DFT results

[r2SCAN+rVV10] bare Ir(111), reaction MoO2Cl2 → MoO2Cl* + Cl* at a full inhibitor layer of aniline (bound by aniline → aniline*; 1.3 per nm²), 1.59 nm² cell: Bader partial charge on the reacting Mo atom in the transition-state structure = 2.04 e, Bader partial charge on the reacting Cl atom in the transition-state structure = -0.49 e
[r2SCAN+rVV10] amorphous TiO2 carrying chemisorbed O-MoO2(acac)* (from MoO2(acac)2 + O-H*, Hacac eliminated), 4.1 OH per nm², reaction MoO2(acac)* + H2 → MoHO(OH)(acac)*, surface cell area 1.46 nm² (remark: one patch of a glass that a learned potential made; the precursor's own reaction is doubtful): Bader partial charge on the reacting Mo atom in the transition-state structure = 2.70 e, Bader partial charge on the reacting O atom in the transition-state structure = -1.07 e
[r2SCAN+rVV10] bare (110) face of molybdenum, reaction C12H28NSi* → CH2* + C11H26NSi* at a full inhibitor layer of (dimethylamino)dimethyl(octyl)silane (bound by SiMe2(nOct)(NMe2) → SiC12H28N* + ½ H2; 2.6 per nm²), surface cell area 1.54 nm² (remark: an unconfirmed saddle): Bader partial charge on the reacting Mo atom in the transition-state structure = 0.22 e, Bader partial charge on the reacting Si atom in the transition-state structure = 2.54 e, Bader partial charge on the reacting C atom in the transition-state structure = -1.08 e
[r2SCAN+rVV10] a-SiO2 with an OH site density of 4.1 sites/nm², reaction O-H* + MoO2Cl2 → O-MoO2Cl* + HCl at a full inhibitor layer of (dimethylamino)dimethyl(3,3,3-trifluoropropyl)silane (bound by SiMe2(C2H4CF3)(NMe2) + H* → SiC5H10F3* + C2H7N; 2.1 per nm²), surface cell area 1.45 nm² (remark: an unconfirmed saddle; one patch of a glass that a learned potential made; the slab has a lower form): Bader partial charge on the reacting Mo atom in the transition-state structure = 2.57 e, Bader partial charge on the reacting Cl atom in the transition-state structure = -0.44 e
[r2SCAN+rVV10] bare Ru(10-10), reaction MoOCl4 → MoOCl3* + Cl*, 0.92 nm² cell (remark: other bonds change too; r2SCAN+rVV10's magnetism here may be an artefact): Bader partial charge on the reacting Mo atom in the transition-state structure = 1.53 e, Bader partial charge on the reacting Cl atom in the transition-state structure = -0.47 e
[r2SCAN+rVV10] TiN(111) with a full layer of O in the places of the next N, and H on one O in three, carrying the product of O-H* + MoF6 → O-MoF5* + HF, reaction MoF5* + H2 → MoHF4* + HF, surface cell area 0.93 nm²: Bader partial charge on the reacting Mo atom in the transition-state structure = 2.65 e, Bader partial charge on the reacting F atom in the transition-state structure = -0.64 e
[r2SCAN+rVV10] a-Ta2O5 (4.7 OH/nm²) bearing O-MoOCl3* from O-H* + MoOCl4 → O-MoOCl3* + HCl, reaction MoOCl3* + H2 → MoHOCl2* + HCl, surface cell area 1.27 nm² (remark: one patch of a glass that a learned potential made; the precursor's own reaction is doubtful; the slab has a lower form): Bader partial charge on the reacting Mo atom in the transition-state structure = 2.49 e, Bader partial charge on the reacting Cl atom in the transition-state structure = -0.60 e
[r2SCAN+rVV10] a-Al2O3 (7.2 OH/nm²) bearing O-MoO2Br* from O-H* + MoO2Br2 → O-MoO2Br* + HBr, reaction MoO2Br* + H2 → MoHOBr(OH)*, surface cell area 1.11 nm² (remark: one patch of a glass that a learned potential made; the slab has a lower form): Bader partial charge on the reacting Mo atom in the transition-state structure = 2.52 e, Bader partial charge on the reacting O atom in the transition-state structure = -0.99 e
[r2SCAN+rVV10] disordered RuO2 layer on Ru(0001), with 3.8 OH per nm² (a model of ruthenium's native oxide), carrying the product of O-H* + MoOCl4 → O-MoOCl3* + HCl, reaction MoOCl3* + H2 → MoHOCl2* + HCl, surface cell area 1.57 nm² (remark: one patch of a glass that a learned potential made): Bader partial charge on the reacting Mo atom in the transition-state structure = 2.30 e, Bader partial charge on the reacting Cl atom in the transition-state structure = -0.43 e
[r2SCAN+rVV10] a-HfO2 (6.7 OH/nm²) bearing O-MoOF3* from O-H* + MoOF4 → O-MoOF3* + HF, reaction MoOF3* + H2 → MoHF3(OH)*, surface cell area 1.19 nm² (remark: one patch of a glass that a learned potential made; the precursor's own reaction is doubtful): Bader partial charge on the reacting Mo atom in the transition-state structure = 2.84 e, Bader partial charge on the reacting O atom in the transition-state structure = -0.95 e
[r2SCAN+rVV10] hexagonal La2O3(0001) surface with a hydroxyl density of 10.0 OH/nm², reaction O-H* + MoCl5 → O-MoCl4* + HCl, surface cell area 1.20 nm² (remark: the saddle covers only an earlier part of the step; the saddle covers only part of the step; the saddle may be that of another motion; the slab has a lower form; the surface has many forms, and lower ones may exist): Bader partial charge on the reacting Mo atom in the transition-state structure = 2.21 e, Bader partial charge on the reacting Cl atom in the transition-state structure = -0.77 e
[r2SCAN+rVV10] hydroxylated monoclinic ZrO2(-111) (4.5 bridging OH per nm²) bearing the product of O-H* + MoO2Br2 → O-MoO2Br* + HBr, reaction MoO2Br* + H2 → MoHO2* + HBr, surface cell area 1.33 nm² (remark: the reference surface relaxed to a lower form): Bader partial charge on the reacting Mo atom in the transition-state structure = 2.64 e, Bader partial charge on the reacting Br atom in the transition-state structure = -0.48 e
[r2SCAN+rVV10] bare (110) face of copper, reaction MoCl5 → MoCl4* + Cl* at a full inhibitor layer of aniline (bound by aniline → C6H6N* + ½ H2; 3.7 per nm²), less one molecule per cell,, surface cell area 1.08 nm² (remark: other bonds change too; the inhibitors move aside, over an unknown barrier): Bader partial charge on the reacting Mo atom in the transition-state structure = 1.69 e, Bader partial charge on the reacting Cl atom in the transition-state structure = -0.58 e